Within HSE06 ΔSCF on r²SCAN+rVV10 geometries, a surface Hf atom (bonded to 7 O, and to F of the adsorbate; 1.5 Å below the adsorbate-free surface's top heavy atom) beside reacted F2 (split into 2 × F (on Hf)) on bare (-111) surface of monoclinic HfO2 (surface coverage 0.76 nm⁻²) (remark: its lab check passed, but had no case like this; other products may be lower; less sure for a transition metal in a compound) is found to have a Hf 4f7/2 binding energy shift relative to the substrate peak of -0.38 eV.
Within r²SCAN ΔSCF on r²SCAN+rVV10 geometries, a Hf atom (in C6H20GeHfN3O3; bonded to 3 N and O, and to O of the surface) of the adsorbed product of the step Ge-O-H* + Hf(NMe2)4 → Ge-O-Hf(NMe2)3* + HNMe2 (earlier: GeCl4 binds at O-H and loses Cl as HCl, then H2O replaces the grafted group's Cl with OH, releasing HCl (three times)) on α-cristobalite SiO2 (101) with silanol number αOH = 4.9 nm⁻² (single silanols) (surface coverage 0.61 nm⁻²) (remark: not checked against measurements; the product may have lower forms; less sure for a transition metal in a compound) is found to have a shift of the Hf 4f7/2 core-electron binding energy (CEBE) from that of Hf bonded to 4 N in an isolated Hf(NMe2)4 molecule of 0.62 eV, an initial-state part of the Hf 4f7/2 shift (relative to Hf bonded to 4 N in gaseous Hf(NMe2)4) of 1.07 eV and a final-state (screening) part of the Hf 4f7/2 shift (relative to Hf bonded to 4 N in gaseous Hf(NMe2)4) of -0.45 eV.